[HISS] monoclinic CuRh5 (C2/m, no. 12), (010) facet, 3.8 Å film: calculated band gap Eg = 0.0 eV
[r2SCAN] SnAuBa, (100)-oriented film, about 10 Å thick (on the ordered crystal's own axes), with Sb for the outermost Sn: calculated band gap Eg = 0.0 eV